* Mn2NiCu in R3m: rev-vdW-DF2 DOS near E_F (about ±0.2 eV) 1.232 states/eV per atom, ⟨v_F⟩ 2.448 10⁵ m/s
* Hf2WSiC4 in P3m1: rSCAN DOS near E_F (about ±0.2 eV) 0.360 states/eV per atom
* Cd2ZnTe3 in Imm2, -2% biaxial strain in the (010) plane: DFT (PBEsol) volume 31.3 Å^3/atom
* TiSiO4 in P63mc: rigid-ion Morse (force field) volume 20.0 Å^3/atom
* Cr3Te4 in C2/m, under biaxial strain of -3% in the (010) plane, other dimensions fixed: DFT (PBE) magnetization M 1.40 Bohr magnetons per atom [experiment: unstrained Cr3Te4 (C2/m): saturation moment per atom 0.857 μB (approximate, printed per Cr atom)]
* Mg2Co3Ni3C2 in P4mm: DFT (LDA) mass density 6.893 g/cm3, mean nearest-neighbour (NN) spacing 1.999 angstrom, a-axis lattice constant 3.713 angstrom, unit-cell edge length c 7.434 angstrom
* Hf3Ti2NbN6 in Amm2, +1.5% uniaxial deformation along [100]: DFT (PBEsol) DOS near E_F (about ±0.4 eV) 0.377 states/eV per atom, total energy per atom referenced to zero strain 4.179 meV/atom, tension-positive uniaxial stress 8.526 GPa
* Ti3AlGe2 in P63/mmc: PET-MAD-S 1.6 (machine-learned potential) bulk modulus 103 GPa